| Compound | Space group | Method | Result |
|---|---|---|---|
| InCaF3 | R3m | DFT (r2SCAN) | formation energy relative to the convex hull 104 meV atom⁻¹; cohesive energy (E_coh) 4.62 eV/atom; density 4.01 g/cc |
| Ag2Pd5Cr | I4/mmm | DFT (r2SCAN) | Cr 3d PDOS at E_F (states/eV/Cr atom) 1.26; Pd 4d PDOS at E_F (states/eV/Pd atom) 0.83; Ag 4d PDOS at E_F (states/eV/Ag atom) 0.060 |
| (NH4)2SrFe(CN)6 | P21/c | r2SCAN+rVV10 | elastic stiffness constant C11 44.2 GPa; elastic stiffness constant C12 31.2 GPa; elastic stiffness constant C13 25.3 GPa; elastic stiffness constant C22 46.3 GPa; elastic stiffness constant C23 24.9 GPa; elastic stiffness constant C33 64.6 GPa |
| AuPtNb | Cmcm | DFT (r2SCAN) | spectral width of the hyperbolic regime 0.00 eV; mean interband ε″ (800–2500 nm) 48 |